DFT results

Q: What does PBEsol give for In2B3N2Sb3 (Imm2)?
A: The energy of formation is 0.46 eV per atom.

Task: estimate the PBEsol result for MgCd2C3N6 (C2/m).
Answer: longitudinal speed of sound in a polycrystal 5.690 km/s, transverse speed of sound in a polycrystal 2.526 km/s and elastic Debye temperature 367.5 K

Task: estimate the PBEsol result for AgCuIn2Se4 (I-42m).
Answer: shear modulus (Hill average) 18.20 GPa, Young's modulus (Hill average) 49.50 GPa, elastic constant C11 73.89 GPa, elastic constant C12 52.91 GPa, elastic constant C13 51.35 GPa and elastic constant C33 71.81 GPa

Task: estimate the PBEsol result for RbBrF2 (R-3m) (-2.25% equibiaxial strain in (0001)).
Answer: theoretical smallest direct gap 2.851 eV

Q: What does PET-OMat-S (machine-learned potential) give for In2SeI4 (I4/mmm)?
A: The lowest optical phonon at the zone centre (negative if imaginary) is 17.61 cm⁻¹.

Task: estimate the r2SCAN result for LaTlO3 (P63/mmc) (at the lattice parameters of LaInO3) (remark: without LO-TO splitting).
Answer: top optical phonon 611 cm⁻¹

Q: What does PBEsol on HSE06 bands + SOC give for PtS2 (P63mc) (-0.8% biaxial strain in the (0001) plane)?
A: The electron mobility at 300 K (mean over directions) is 520.0 cm²/(V s), the electron mobility at 300 K (in the strained plane, on average) is 551.7 cm²/(V s), the electron mobility at 300 K (normal to the strained plane) is 456.7 cm²/(V s), the hole mobility at 300 K (mean over directions) is 25.00 cm²/(V s), the hole mobility at 300 K (in the strained plane, on average) is 27.57 cm²/(V s) and the hole mobility at 300 K (normal to the strained plane) is 19.86 cm²/(V s).

Q: What does PBEsol give for ScHfAl (P4/nmm) (remark: without LO-TO splitting)?
A: The top optical phonon is 274 cm⁻¹.